{"compound": "CH2C(O)CHC(CH2)O + O → CH2C(O)CHC(CH)O + OH reaction with all species adsorbed on Pt(111)", "method": "r2SCAN+rVV10//rev-vdW-DF2", "remark": "not checked against measurements", "energy change of the surface reaction, each species adsorbed on its own [eV]": 0.31}
{"compound": "clean IrO2(110)", "system": "etch step *OH + *OH → *O + H2O(g) (H2O forming from OH and a neighbouring OH; once the site has reacted with 2 HBr), 1.20 nm² surface cell", "method": "RPBE//r2SCAN+rVV10", "remark": "not checked against measurements; a structure isn't fully relaxed; its electronic state is in doubt; the initial surface may have a lower form", "ΔE_r for forming the separated products [eV]": 2.54}
{"compound": "elementary step SiBr3CH3(ad) → SiBr3(ad) + CH3(ad) on HfSi(210) terminated by Si atoms (axis order b < c < a)", "method": "RPBE//rev-vdW-DF2", "remark": "not checked against measurements", "energy change of the surface reaction, each species adsorbed on its own [eV]": -0.32}
{"compound": "the reaction Ir(cod)* + O* → Ir(cyclo[CH2CH2CHCHCH2CHCHCH])* + OH* on Ir(100)", "system": "cod: 1,5-cyclooctadiene", "method": "optB88-vdW//rev-vdW-DF2", "remark": "this method puts whole depositions too far uphill", "energy change of the surface reaction, each species adsorbed on its own [eV]": -0.04}